AlN, C–vacancy complex (C(N)–V(N)), charge +3, spin 1/2, about Cs symmetry, nucleus: N with 4 Al at 1.88 to 1.92 Å, 3.08 Å from the atom with the most spin, mean of 2 alike by r²SCAN on HSE06 geometries -> e²Qq/h (¹⁴N) 0.49 MHz, atomic spin population (Voronoi partitioning) 0.068 electrons
beta-Si3N4, Pt at the Si position (Pt(Si)), charge +1, spin 1/2, about Cs symmetry, nucleus: N with 2 Si at 1.76 Å and 1 Pt at 2.00 Å, 2.0 Å from the atom with the most spin by r²SCAN on HSE06 geometries -> e²Qq/h (¹⁴N) 3.94 MHz, atomic spin population (Voronoi partitioning) 0.102 electrons
GaN, Sb at the N position (Sb(N)), charge +2, spin 1, about C1 symmetry, nucleus: N with 4 Ga at 1.91 to 1.98 Å, 3.17 Å from the atom with the most spin by r²SCAN on HSE06 geometries (remark: the ground state is unsure) -> e²Qq/h (¹⁴N) 0.71 MHz, atomic spin population (Voronoi partitioning) 0.096 electrons
4H-SiC in P63mc, interstitial N next to interstitial N, 4H polytype, charge +1, spin 1/2, about C1 symmetry, nucleus: N with 1 C at 1.39 Å and 2 Si at 1.67 to 1.73 Å, part of the defect, 2.14 Å from the atom with the most spin by r²SCAN on HSE06 geometries (remark: this charge is never the stable one) -> e²Qq/h (¹⁴N) 2.32 MHz, atomic spin population (Voronoi partitioning) 0.159 electrons
h-BN in P6_3/mmc, O at the N position (O(N)), at the measured lattice, charge 0, spin 1/2, about Cs symmetry, nucleus: N with 3 B at 1.44 to 1.45 Å, 3.9 Å from the atom with the most spin, mean of 2 alike by r²SCAN on HSE06 geometries -> e²Qq/h (¹⁴N) 0.04 MHz, atomic spin population (Voronoi partitioning) 0.005 electrons
sinoite (Si2N2O), Cu at the Si position (Cu(Si)), charge 0, spin 3/2, about C1 symmetry, nucleus: N with 2 Si at 1.71 Å and 1 Cu at 1.88 Å, 1.88 Å from the atom with the most spin by r²SCAN on HSE06 geometries -> e²Qq/h (¹⁴N) 1.73 MHz, atomic spin population (Voronoi partitioning) 0.427 electrons
anatase TiO2, N at the O position (N(O)), charge +2, spin 1/2, about Cs symmetry, nucleus: N with 1 O at 1.37 Å and 3 Ti at 1.97 to 2.69 Å, part of the defect and with the most spin by DD-PBE0 on HSE06 geometries (remark: this charge is never the stable one; the sign means little, as η is near 1) -> e²Qq/h (¹⁴N) -4.72 MHz
α-quartz GeO2 in P3_121, N at the O position (N(O)), charge +1, spin 1, about C1 symmetry, nucleus: N with 2 Ge at 1.93 to 1.95 Å, part of the defect and with the most spin by r²SCAN on HSE06 geometries (remark: a lower, rearranged state exists) -> e²Qq/h (¹⁴N) -3.31 MHz, atomic spin population (Voronoi partitioning) 1.797 electrons